Relaxed structures from a DFT study of interstitial H near the interface of amorphous Al2O3 on SnO(001)

They can include metastable forms and reference structures, such as a clean host or a free molecule. Learned potentials proposed many of the starting structures, and made any amorphous part.

A periodic cell (Al100HO246Sn96, charge +1), relaxed in HSE06+D3(BJ):
443
Lattice="10.7281 10.7281 0 -10.7281 10.7281 0 0 0 28.4067" pbc="T T T"
Sn 1.754 2.029 1.746
Sn 4.55 4.616 1.7
Sn -0.77 4.71 1.681
Sn -3.566 7.347 1.686
Sn 7.162 7.347 1.687
Sn -1.029 10.097 1.706
Sn 9.699 10.096 1.706
Sn -3.629 12.667 1.71
Sn 7.097 12.667 1.71
Sn 1.755 12.757 1.747
Sn 4.55 15.343 1.7
Sn -0.769 15.438 1.681
Sn 1.828 7.456 1.866
Sn -6.436 9.99 1.889
Sn 4.293 9.992 1.892
Sn 1.828 18.183 1.863
O -2.166 3.335 2.729
O -2.166 14.063 2.73
O 0.301 0.74 2.848
O -2.109 6.021 2.823
O 3.245 6.042 2.804
O -5.022 8.612 2.839
O 5.707 8.613 2.841
O 0.302 11.468 2.848
O -2.109 16.749 2.824
O 3.245 16.769 2.804
O 3.201 3.346 2.918
O -4.794 5.932 2.856
O 5.934 5.932 2.856
O 0.585 6.118 2.916
O -2.327 8.705 2.912
O 8.401 8.705 2.912
O 0.348 8.798 2.852
O -5.077 11.294 2.877
O 5.651 11.294 2.88
O -4.85 13.974 2.948
O 3.201 14.074 2.92
O 0.585 16.846 2.915
O 0.348 19.526 2.85
O 0.505 3.422 2.97
O -7.763 11.396 2.988
O -2.402 11.4 2.982
O 2.965 11.397 2.991
O 8.327 11.4 2.98
O 5.879 13.974 2.95
O 0.505 14.151 2.971
O -7.701 8.693 3.165
O 3.027 8.694 3.168
Sn -0.952 2.049 4.01
Sn -3.464 4.633 3.968
Sn 1.879 4.706 4.039
Sn -0.907 7.389 4.006
Sn -3.678 10.004 4.04
Sn 7.051 10.005 4.04
Sn -0.951 12.777 4.011
Sn -3.464 15.361 3.968
Sn 1.879 15.434 4.039
Sn -0.906 18.117 4.006
Sn -6.203 7.268 4.054
Sn 4.525 7.269 4.056
Sn -9.118 10.11 4.099
Sn 1.61 10.111 4.101
Sn -6.282 12.71 4.067
Sn 4.446 12.711 4.07
Sn 1.779 1.939 6.529
Sn -0.784 4.611 6.514
Sn 4.579 4.581 6.523
Sn -3.53 7.266 6.521
Sn 1.834 7.304 6.526
Sn 7.198 7.269 6.52
Sn -6.34 9.943 6.531
Sn 4.388 9.946 6.531
Sn -0.979 9.97 6.526
Sn 9.75 9.971 6.525
Sn -3.587 12.626 6.52
Sn 7.14 12.629 6.522
Sn 1.781 12.667 6.532
Sn -0.782 15.338 6.515
Sn 4.581 15.308 6.529
Sn 1.836 18.031 6.528
O 0.356 0.6 7.628
O -2.154 3.249 7.601
O 3.208 3.257 7.643
O -2.109 5.933 7.646
O 3.256 5.941 7.626
O -4.962 8.589 7.617
O 0.396 8.645 7.622
O 5.766 8.591 7.616
O -5.011 11.267 7.638
O 0.357 11.327 7.628
O 5.717 11.269 7.64
O -2.153 13.976 7.6
O 3.21 13.985 7.648
O -2.109 16.661 7.646
O 3.257 16.668 7.631
O 0.397 19.374 7.622
O 0.519 3.281 7.733
O -4.785 5.907 7.698
O 0.581 5.964 7.694
O -2.278 8.609 7.732
O 8.451 8.61 7.731
O -7.696 11.304 7.695
O -2.332 11.297 7.722
O 3.032 11.304 7.698
O 8.396 11.299 7.721
O -4.837 13.952 7.73
O 0.521 14.009 7.735
O 5.892 13.953 7.738
O -4.787 16.636 7.693
O 0.582 16.692 7.696
O -7.638 8.618 7.769
O 3.089 8.618 7.767
Sn -0.905 1.918 8.79
Sn -3.457 4.574 8.796
Sn 1.9 4.61 8.798
Sn -6.205 7.257 8.803
Sn -0.846 7.279 8.801
Sn 4.521 7.257 8.799
Sn -3.657 9.937 8.805
Sn 7.071 9.939 8.805
Sn -9.02 9.97 8.804
Sn 1.707 9.969 8.804
Sn -6.262 12.621 8.803
Sn -0.904 12.644 8.79
Sn 4.466 12.621 8.809
Sn -3.46 15.302 8.79
Sn 1.901 15.338 8.801
Sn -0.847 18.008 8.8
Sn -0.745 4.448 11.25
Sn -0.745 15.176 11.234
Sn 1.806 1.808 11.254
Sn -3.547 7.218 11.308
Sn 1.937 7.211 11.29
Sn 7.174 7.225 11.284
Sn -6.327 9.877 11.345
Sn -0.972 9.909 11.288
Sn 4.4 9.883 11.346
Sn 9.755 9.917 11.278
Sn -3.575 12.542 11.298
Sn 1.812 12.534 11.258
Sn 7.149 12.55 11.32
Sn -6.075 15.246 11.256
Sn 4.661 15.242 11.286
Sn 1.938 17.945 11.285
O -7.453 13.884 12.306
O 3.272 13.881 12.325
O 0.346 0.505 12.351
O -2.107 3.149 12.378
O -2.03 5.837 12.361
O 3.325 5.848 12.386
O 0.657 5.853 12.441
O 0.403 8.522 12.374
O 5.797 8.549 12.426
O -4.93 8.558 12.435
O -5.015 11.229 12.449
O 0.345 11.228 12.36
O -2.117 13.88 12.366
O -2.045 16.556 12.352
O 0.641 16.589 12.416
O 3.321 16.581 12.39
O 0.4 19.257 12.366
O 0.583 3.164 12.482
O -4.713 5.854 12.492
O -7.699 11.234 12.508
O -2.347 11.178 12.487
O 3.024 11.222 12.504
O 5.714 11.221 12.459
O 8.384 11.177 12.491
O -4.797 13.907 12.511
O 0.57 13.891 12.466
O -4.717 16.58 12.46
O -7.629 8.539 12.595
O -2.245 8.481 12.604
O 3.105 8.529 12.598
O 8.479 8.48 12.575
O 5.934 13.904 12.555
Sn -0.803 17.882 13.345
Sn -0.793 7.151 13.366
Sn 1.999 4.458 13.511
Sn 1.986 15.191 13.509
Sn -0.856 1.839 13.605
Sn -3.412 4.497 13.617
Sn -9.024 9.911 13.631
Sn -3.653 9.89 13.637
Sn 1.708 9.908 13.634
Sn 7.076 9.884 13.632
Sn -6.258 12.585 13.597
Sn -0.86 12.571 13.598
Sn 4.466 12.578 13.633
Sn -3.416 15.225 13.573
Sn -6.183 7.179 13.667
Sn 4.551 7.174 13.65
O -0.249 15.287 15.642
O -0.169 4.542 15.665
Al -0.279 6.5 15.893
Al -0.328 17.249 15.877
O 1.557 6.252 16.099
O 1.503 16.987 16.07
O -7.66 8.816 16.438
O 3.111 8.788 16.454
Al 1.365 15.265 16.541
Al 1.437 4.528 16.582
O 0.123 8.191 16.688
O 0.093 18.922 16.672
O -1.739 6.039 16.93
O -1.801 16.785 16.916
Al 1.891 7.724 16.977
O 2.576 14.214 17.048
Al 1.872 18.448 16.956
O 2.738 3.549 17.141
Al -1.132 4.373 17.133
Al -1.191 15.12 17.118
O 0.58 1.793 17.325
O -1.851 10.771 17.323
O 8.93 10.796 17.329
O 0.511 12.412 17.332
H -5.976 14.469 17.356
O -2.069 2.991 17.618
Al -0.852 9.287 17.65
Al -6.872 9.799 17.596
Al 3.865 9.806 17.601
O -2.166 13.735 17.591
O 5.819 14.766 17.683
Al -0.851 20.023 17.651
Al 2.149 12.75 17.836
O -5.137 14.678 17.811
Al -1.003 1.55 17.907
O 3.33 11.428 17.908
O -7.337 11.455 17.895
Al -1.073 12.26 17.895
Al -8.515 12.772 17.865
O -2.41 8.529 17.964
O 8.308 8.563 17.964
O -5.08 9.404 17.98
O 5.656 9.427 17.985
O 0.341 4.715 18.09
O 0.273 15.449 18.071
Al -3.395 10.178 18.182
Al 7.353 10.241 18.195
Al -2.362 6.832 18.375
Al 6.978 13.721 18.393
Al -2.357 17.602 18.373
O -6.363 6.693 18.496
Al -3.767 13.66 18.457
O 4.397 6.631 18.55
O 1.757 7.111 18.681
O -4.058 11.952 18.698
O 6.724 11.974 18.709
O 1.726 17.843 18.655
O -3.968 6.637 18.902
O -3.974 17.377 18.866
Al -4.995 5.145 19.024
Al -5.194 7.899 18.977
Al 5.527 7.935 18.978
O -7.681 9.341 19.111
O 3.091 9.309 19.13
Al -5.04 15.969 19.144
O -0.022 9.45 19.219
O -0.017 20.165 19.216
Al 0.502 5.932 19.396
Al 0.493 16.66 19.376
O -1.104 1.237 19.619
O -1.266 6.197 19.594
O -1.199 12.004 19.609
O -1.283 16.935 19.586
Al 3.206 6.185 19.748
O -8.507 12.687 19.707
O 2.183 12.681 19.693
Al 3.228 16.897 19.697
O -3.654 4.091 19.819
Al 3.006 11.016 19.829
O -3.707 14.858 19.758
Al -7.725 11.004 19.854
Al 1.586 19.306 19.938
Al 1.593 8.588 19.951
O -3.063 10.118 19.964
O 7.682 10.129 19.977
O 1.887 5.028 20.229
O 1.882 15.757 20.196
O 4.555 15.882 20.429
O 4.538 5.16 20.502
Al -1.205 10.077 20.461
Al 9.543 10.092 20.461
Al -4.318 11.484 20.478
Al 6.419 11.52 20.475
O 4.557 11.333 20.646
O -5.055 8.401 20.701
O 5.684 8.379 20.708
O -6.172 11.322 20.661
Al 2.085 3.321 20.843
O 0.544 7.295 20.786
Al 2.083 14.051 20.815
O 0.533 18.017 20.775
O 2.981 18.105 21.025
Al -0.752 2.026 21.103
O 2.99 7.383 21.062
O -8.846 10.006 21.09
O 1.888 10.011 21.086
Al -0.759 12.764 21.083
O -1.806 8.476 21.306
O -1.801 19.204 21.309
Al -1.337 6.687 21.368
O -4.487 13.042 21.368
O 6.236 13.031 21.43
Al -1.329 17.425 21.359
Al -3.517 9.004 21.538
Al 7.222 9.02 21.535
O 0.557 3.072 21.601
Al -3.496 3.892 21.583
O 0.552 13.806 21.589
Al -3.504 14.637 21.575
O -1.894 3.158 21.824
O -0.678 11.139 21.823
O 10.051 11.132 21.85
O -7.176 13.902 21.821
O -1.9 13.913 21.787
O 3.55 13.905 21.798
O -2.879 5.816 21.9
Al -6.283 7.929 21.909
Al 4.463 7.928 21.938
O -2.902 16.539 21.871
Al -6.101 12.54 21.964
Al 4.613 12.535 21.966
Al 1.457 6.441 22.1
O -3.886 10.687 22.099
O 6.835 10.686 22.102
Al 1.466 17.165 22.073
Al 4.326 15.578 22.219
Al 4.309 4.84 22.292
O -0.171 5.6 22.343
O -0.175 16.332 22.333
O -5.76 6.497 22.721
Al -8.646 9.483 22.746
Al 2.089 9.487 22.744
O 4.967 6.492 22.763
Al -0.642 3.916 22.923
O 2.597 5.296 22.918
Al -0.638 14.649 22.906
O 2.611 16.024 22.885
O -6.885 9.223 22.956
O 3.847 9.226 22.965
O -4.731 15.041 22.998
O 5.998 15.062 23.003
Al -4.023 6.346 23.138
O -3.847 8.241 23.091
O 6.88 8.243 23.086
Al -4.014 17.088 23.14
O 1.477 7.859 23.237
O 1.479 18.578 23.222
Al -0.246 11.301 23.549
O -6.334 11.817 23.545
O 4.374 11.812 23.548
Al -0.246 0.576 23.573
Al -3.367 11.333 23.619
Al 7.355 11.347 23.614
O -9.376 10.62 23.831
O 1.347 10.621 23.826
O -0.254 2.306 23.911
O -0.274 13.028 23.895
O -1.806 10.669 24.1
O 8.913 10.682 24.11
O -3.457 12.996 24.1
O 7.269 13.004 24.117
O -1.628 4.406 24.336
O -1.635 15.136 24.314
Al -6.076 9.973 24.353
Al 4.65 9.986 24.36
O -6.746 14.412 24.623
O 3.978 14.403 24.63
Al 2.638 15.555 24.614
Al 2.633 4.831 24.65
Al -4.882 14.073 24.668
Al 5.842 14.083 24.67
O -3.605 6.628 24.837
O -4.335 10.394 24.817
O 6.392 10.401 24.818
O -3.593 17.363 24.834
Al 1.434 7.451 24.943
Al -3.816 8.434 24.896
Al 6.913 8.444 24.896
Al 1.436 18.172 24.93
Al -7.012 12.552 25.078
Al 3.713 12.56 25.081
O 1.053 4.301 25.204
O -5.611 8.405 25.246
O 5.12 8.412 25.249
O 1.047 15.028 25.154
Al -2.361 2.991 25.413
O 2.873 6.441 25.417
Al -2.356 13.717 25.393
O 2.873 17.16 25.4
O -0.072 17.448 25.438
O -0.07 6.719 25.451
Al 0.466 13.278 25.532
Al 0.469 2.55 25.552
O -7.142 10.622 25.615
O 3.581 10.625 25.624
Al -0.663 5.028 25.696
O -8.654 12.564 25.674
O 2.068 12.568 25.671
Al -0.663 15.758 25.672
O 1.416 8.919 25.806
Al -9.06 10.727 25.793
Al 1.664 10.733 25.799
O 1.422 19.639 25.796
O -0.064 0.578 25.914
O -3.766 4.028 25.888
Al -1.663 10.591 25.886
Al 9.059 10.594 25.893
O -0.065 11.313 25.917
O -5.455 12.77 25.873
O 5.271 12.771 25.875
O -3.76 14.754 25.875
O -2.275 8.855 26.008
O 8.452 8.857 26.008
Al -3.682 5.71 26.338
Al -6.426 7.208 26.291
Al 4.306 7.217 26.298
Al -3.678 16.437 26.331
O -0.896 3.315 26.433
Al -4.434 11.473 26.417
Al 6.292 11.477 26.421
O -2.729 11.905 26.395
O 7.997 11.907 26.412
O -0.892 14.05 26.413
Al -1.146 18.275 26.649
Al -1.147 7.549 26.657
O -1.972 5.974 26.841
O -1.969 16.699 26.831
O -5.199 6.224 26.978
O 5.533 6.223 26.97
O -7.323 8.243 27.421
O 3.407 8.25 27.426
Al -6.869 9.997 27.385
Al 3.857 10.005 27.391
Al 1.582 8.694 27.6
O -5.233 10.516 27.574
O 5.494 10.519 27.579
Al 1.584 19.416 27.59
O -8.62 10.41 27.665
O 2.106 10.416 27.675
O -0.062 8.147 27.867
O -0.06 18.872 27.858

A periodic cell (Al100HO246Sn96, net moment 1 μB), relaxed in HSE06+D3(BJ):
443
Lattice="10.7281 10.7281 0 -10.7281 10.7281 0 0 0 28.4067" pbc="T T T"
Sn 4.512 4.613 1.721
Sn -0.813 4.708 1.708
Sn -3.581 7.353 1.713
Sn 7.147 7.357 1.71
Sn -1.05 10.091 1.729
Sn 9.675 10.093 1.729
Sn -3.676 12.676 1.731
Sn 7.049 12.679 1.737
Sn 4.515 15.338 1.728
Sn -0.81 15.436 1.707
Sn 1.703 2.014 1.767
Sn 1.706 12.742 1.77
Sn 1.813 7.439 1.877
Sn -6.454 9.982 1.901
Sn 4.273 9.986 1.903
Sn 1.815 18.165 1.877
O -2.221 3.346 2.764
O 3.222 6.023 2.845
O -2.219 14.073 2.76
O 3.223 16.75 2.847
O 0.26 0.728 2.89
O 3.145 3.329 2.927
O -4.818 5.937 2.867
O 5.91 5.938 2.859
O -2.134 6.03 2.859
O 0.562 6.105 2.93
O -5.03 8.618 2.869
O 5.698 8.62 2.868
O -2.337 8.714 2.946
O 8.391 8.716 2.946
O 0.34 8.784 2.861
O -5.114 11.301 2.9
O 5.612 11.303 2.906
O 0.261 11.455 2.89
O 3.147 14.056 2.934
O -2.133 16.759 2.855
O 0.563 16.832 2.932
O 0.34 19.512 2.857
O 0.45 3.41 2.994
O -7.802 11.377 2.995
O -2.439 11.407 2.987
O 2.926 11.378 3
O 8.287 11.408 2.991
O -4.904 13.983 2.977
O 5.825 13.982 2.989
O 0.453 14.138 2.995
O -7.71 8.676 3.181
O 3.018 8.678 3.182
Sn -0.999 2.047 4.04
Sn -3.505 4.643 4.002
Sn -0.92 7.389 4.033
Sn -0.999 12.773 4.038
Sn -3.506 15.371 3.992
Sn -0.92 18.118 4.03
Sn 1.839 4.692 4.061
Sn -6.221 7.266 4.081
Sn 4.506 7.267 4.078
Sn -3.703 10.012 4.063
Sn 7.024 10.013 4.066
Sn -9.139 10.092 4.118
Sn 1.589 10.092 4.122
Sn -6.331 12.703 4.084
Sn 4.396 12.702 4.095
Sn 1.84 15.419 4.065
Sn 4.53 4.572 6.539
Sn 7.172 7.293 6.541
Sn -3.647 12.647 6.537
Sn -0.828 15.339 6.541
Sn 1.717 1.927 6.55
Sn -0.824 4.622 6.556
Sn -3.55 7.294 6.565
Sn 1.811 7.288 6.566
Sn -6.368 9.931 6.554
Sn 4.351 9.929 6.572
Sn -1.01 9.975 6.565
Sn 9.713 9.98 6.558
Sn 1.711 12.646 6.574
Sn 7.08 12.646 6.567
Sn 4.533 15.301 6.574
Sn 1.816 18.014 6.562
O 3.145 3.233 7.647
O -2.214 3.273 7.643
O 0.379 8.635 7.648
O -5.062 11.281 7.648
O -2.22 14 7.622
O 0.379 19.366 7.638
O 0.307 0.59 7.676
O -4.816 5.921 7.714
O 3.226 5.915 7.663
O 5.912 5.914 7.675
O -2.138 5.959 7.686
O 0.553 5.954 7.732
O -4.982 8.607 7.661
O 5.751 8.591 7.657
O -7.745 11.284 7.703
O -2.384 11.324 7.722
O 0.299 11.318 7.693
O 2.978 11.279 7.721
O 5.664 11.275 7.678
O 8.346 11.319 7.744
O 3.141 13.963 7.679
O 3.225 16.649 7.689
O -2.142 16.682 7.669
O 0.548 16.682 7.719
O 0.465 3.269 7.759
O -7.657 8.601 7.798
O -2.297 8.64 7.785
O 3.073 8.591 7.808
O 8.432 8.631 7.768
O -4.901 13.963 7.763
O 0.447 14.001 7.766
O 5.828 13.962 7.798
Sn -0.955 1.929 8.827
Sn -3.502 4.598 8.839
Sn 1.873 4.59 8.841
Sn 4.502 7.226 8.842
Sn -6.226 7.26 8.842
Sn -0.869 7.289 8.845
Sn 1.675 9.948 8.849
Sn 7.035 9.949 8.844
Sn -9.053 9.957 8.83
Sn -6.329 12.61 8.817
Sn -0.988 12.649 8.838
Sn -3.508 15.327 8.803
Sn 1.842 15.318 8.837
Sn -0.872 18.015 8.827
Sn -3.691 9.985 8.851
Sn 4.4 12.608 8.85
Sn 1.772 1.778 11.304
Sn -0.76 4.485 11.279
Sn 1.928 7.177 11.31
Sn 7.139 7.176 11.348
Sn -1.048 9.952 11.325
Sn 9.667 9.959 11.299
Sn 1.682 12.497 11.304
Sn -6.046 15.108 11.309
Sn -0.863 15.199 11.294
Sn 4.603 15.23 11.323
Sn 1.948 17.898 11.285
Sn -3.566 7.311 11.354
Sn 4.351 9.816 11.403
Sn -6.349 9.933 11.419
Sn 7.076 12.579 11.371
Sn -3.753 12.686 11.363
O 0.397 8.528 12.349
O 3.153 13.827 12.324
O -2.012 16.703 12.299
O 0.402 19.258 12.293
O 0.245 0.529 12.382
O -2.147 3.21 12.405
O 3.31 5.779 12.374
O -2.063 5.906 12.363
O 3.3 16.527 12.442
O 0.633 16.569 12.415
O 0.591 3.177 12.497
O -4.746 5.918 12.476
O 0.628 5.862 12.453
O 5.772 8.468 12.519
O -4.924 8.686 12.53
O -7.844 11.098 12.461
O 0.246 11.225 12.455
O 2.934 11.159 12.505
O 5.633 11.194 12.489
O 8.295 11.241 12.531
O -2.442 11.261 12.463
O -7.357 13.776 12.493
O 0.39 13.879 12.516
O -4.697 16.41 12.538
O -7.621 8.466 12.6
O 8.477 8.576 12.615
O -5.121 11.446 12.637
O 5.853 13.927 12.619
O -2.404 13.998 12.556
O 3.08 8.463 12.659
O -2.242 8.565 12.657
Sn -0.787 17.942 13.346
Sn -0.805 7.191 13.374
Sn 2.009 4.447 13.545
Sn 1.908 15.164 13.526
Sn -0.907 1.876 13.635
Sn -3.452 4.559 13.629
Sn -9.095 9.843 13.625
Sn 4.494 7.09 13.71
Sn -6.208 7.183 13.705
Sn 1.641 9.867 13.667
Sn 7.035 9.889 13.679
Sn -3.679 10.015 13.712
Sn 4.36 12.544 13.65
Sn -1.014 12.587 13.665
Sn -3.371 15.412 13.914
Sn -6.493 12.445 13.975
O -5.001 14.029 14.417
H -5.143 14.227 15.362
O -0.229 4.569 15.638
O -0.224 15.305 15.64
Al -0.307 6.528 15.889
Al -0.304 17.264 15.879
O 1.526 6.267 16.067
O 1.529 17.001 16.061
O -7.632 8.811 16.417
O 3.105 8.801 16.42
Al 1.386 4.543 16.535
Al 1.388 15.278 16.541
O 0.118 8.205 16.673
O 0.116 18.939 16.667
O -1.768 6.065 16.923
O -1.753 16.806 16.928
O 2.607 3.488 17.027
Al 1.892 7.729 16.953
O 2.598 14.214 17.026
Al 1.891 18.462 16.953
Al -1.172 4.396 17.12
Al -1.167 15.134 17.12
O 0.564 1.643 17.314
O -1.827 10.781 17.311
O 8.9 10.784 17.312
O 0.571 12.352 17.31
O -2.076 2.988 17.598
Al -0.846 9.299 17.643
Al -6.853 9.799 17.58
Al 3.878 9.793 17.583
O -2.067 13.717 17.59
O -4.87 14.767 17.611
Al -0.846 20.03 17.643
O 5.828 14.774 17.674
Al -8.539 12.741 17.812
Al 2.193 12.74 17.809
Al -1.024 1.532 17.891
O -7.337 11.441 17.891
O 3.39 11.435 17.888
Al -1.017 12.255 17.885
O -2.407 8.549 17.962
O 8.322 8.554 17.97
O -5.065 9.417 17.971
O 5.665 9.413 17.97
O 0.308 4.724 18.063
O 0.31 15.452 18.067
Al -3.381 10.222 18.179
Al 7.347 10.226 18.185
Al -2.357 6.858 18.38
Al -3.738 13.709 18.373
Al 6.976 13.717 18.386
Al -2.351 17.591 18.382
O -6.348 6.7 18.486
O 4.385 6.682 18.472
O 1.747 7.115 18.65
O 1.741 17.848 18.649
O -4.008 11.972 18.691
O 6.72 11.972 18.7
O -3.959 6.646 18.905
O -3.96 17.363 18.88
Al -4.982 5.155 19.015
Al -5.181 7.914 18.967
Al 5.55 7.906 18.958
Al -4.993 15.878 18.976
O -7.665 9.331 19.096
O 3.068 9.326 19.098
O -0.011 9.441 19.21
O -0.011 20.17 19.209
Al 0.509 5.935 19.37
Al 0.51 16.665 19.372
O -1.129 1.242 19.608
O -1.259 6.206 19.585
O -1.132 11.973 19.602
O -1.26 16.931 19.588
Al 3.241 6.176 19.68
O -8.517 12.686 19.671
O 2.214 12.685 19.67
Al 3.243 16.908 19.689
O -3.645 4.093 19.809
Al -7.708 11.018 19.811
Al 3.022 11.017 19.81
O -3.668 14.816 19.785
Al 1.594 8.588 19.926
Al 1.593 19.319 19.925
O -3.043 10.128 19.963
O 7.686 10.129 19.968
O 1.898 5.034 20.193
O 1.901 15.764 20.195
O 4.567 5.143 20.396
Al -1.185 10.092 20.446
Al 9.545 10.093 20.448
O 4.569 15.886 20.419
Al -4.299 11.513 20.459
Al 6.429 11.516 20.464
O -6.16 11.33 20.637
O 4.567 11.33 20.64
O -5.04 8.407 20.692
O 5.693 8.399 20.683
Al 2.099 3.322 20.797
O 0.554 7.295 20.77
Al 2.101 14.051 20.795
O 0.552 18.024 20.771
O 3.005 7.371 21.017
O 3 18.103 21.025
Al -0.738 2.03 21.08
O -8.828 10.011 21.075
O 1.9 10.009 21.073
Al -0.738 12.76 21.074
O -1.789 8.482 21.3
O -1.788 19.209 21.3
Al -1.312 6.697 21.357
O -4.476 13.029 21.41
O 6.251 13.029 21.42
Al -1.311 17.425 21.357
Al -3.499 9.017 21.521
Al 7.229 9.017 21.518
O 0.574 3.075 21.576
Al -3.48 3.893 21.571
O 0.573 13.804 21.572
Al -3.485 14.623 21.555
O -1.877 3.16 21.812
O -0.663 11.139 21.826
O 10.067 11.136 21.831
O -7.162 13.906 21.784
O -1.879 13.895 21.797
O 3.565 13.909 21.787
O -2.856 5.816 21.893
Al -6.263 7.933 21.899
Al 4.468 7.933 21.892
O -2.86 16.541 21.881
Al -6.099 12.535 21.951
Al 4.626 12.536 21.952
Al 1.491 6.436 22.059
O -3.88 10.687 22.09
O 6.846 10.685 22.093
Al 1.491 17.167 22.061
Al 4.343 4.851 22.192
Al 4.342 15.582 22.206
O -0.144 5.601 22.33
O -0.146 16.33 22.33
O -5.738 6.5 22.71
O 4.991 6.495 22.694
Al -8.629 9.487 22.728
Al 2.1 9.485 22.726
Al -0.618 3.92 22.9
O 2.637 5.297 22.878
O -6.87 9.223 22.949
O 3.86 9.221 22.944
Al -0.621 14.649 22.893
O 2.634 16.028 22.884
O -4.719 15.055 22.982
O 6.011 15.058 22.993
Al -4.001 6.357 23.123
O -3.829 8.247 23.079
O 6.895 8.244 23.073
Al -4.002 17.082 23.115
O 1.501 7.851 23.212
O 1.498 18.582 23.214
Al -0.23 0.577 23.549
Al -0.231 11.306 23.544
O -6.337 11.814 23.536
O 4.388 11.813 23.536
Al -3.357 11.344 23.6
Al 7.371 11.345 23.601
O -9.365 10.617 23.82
O 1.362 10.616 23.817
O -0.236 2.305 23.894
O -0.239 13.034 23.89
O -1.797 10.685 24.095
O 8.931 10.685 24.097
O -3.441 13.002 24.103
O 7.287 13.002 24.109
O -1.61 4.407 24.315
Al -6.063 9.983 24.338
Al 4.664 9.983 24.335
O -1.611 15.136 24.311
Al 2.66 4.83 24.605
Al -4.871 14.08 24.65
O -6.734 14.4 24.627
O 3.994 14.402 24.628
Al 2.659 15.558 24.61
Al 5.858 14.082 24.656
O -3.59 6.635 24.825
O -4.321 10.4 24.807
O 6.406 10.4 24.807
O -3.592 17.36 24.818
Al 1.455 7.446 24.916
Al -3.802 8.442 24.881
Al 6.925 8.44 24.876
Al 1.455 18.175 24.918
Al -6.998 12.56 25.071
Al 3.73 12.56 25.07
O 1.074 4.305 25.166
O -5.596 8.413 25.242
O 5.131 8.412 25.238
O 1.073 15.032 25.168
Al -2.341 2.997 25.393
O 2.894 6.437 25.391
O -0.051 6.722 25.434
Al -2.342 13.726 25.387
O 2.893 17.165 25.395
O -0.051 17.45 25.434
Al 0.488 2.554 25.53
Al 0.486 13.282 25.527
O -7.131 10.621 25.608
O 3.597 10.619 25.606
Al -0.64 5.031 25.669
O -8.641 12.564 25.668
O 2.086 12.563 25.664
Al -0.641 15.759 25.666
O 1.436 8.912 25.786
Al -9.049 10.73 25.778
Al 1.679 10.729 25.776
O 1.436 19.64 25.788
O -0.049 0.578 25.91
O -3.748 4.031 25.873
Al -1.652 10.597 25.876
Al 9.075 10.596 25.878
O -0.049 11.308 25.908
O -5.438 12.769 25.863
O 5.288 12.768 25.865
O -3.75 14.759 25.866
O -2.258 8.858 25.997
O 8.469 8.856 25.994
Al -3.664 5.714 26.323
Al -6.408 7.213 26.285
Al 4.32 7.213 26.282
Al -3.665 16.441 26.317
O -0.873 3.322 26.414
Al -4.422 11.472 26.409
Al 6.306 11.471 26.409
O -2.717 11.902 26.405
O 8.011 11.902 26.408
O -0.876 14.049 26.41
Al -1.129 7.551 26.64
Al -1.129 18.279 26.639
O -1.954 5.977 26.825
O -1.956 16.705 26.821
O -5.179 6.229 26.971
O 5.55 6.23 26.968
O -7.31 8.243 27.419
O 3.418 8.243 27.417
Al -6.857 9.999 27.366
Al 3.871 9.998 27.365
Al 1.596 8.694 27.576
O -5.226 10.522 27.574
O 5.502 10.521 27.574
Al 1.596 19.422 27.578
O -8.605 10.411 27.66
O 2.123 10.412 27.658
O -0.044 8.146 27.854
O -0.045 18.874 27.853
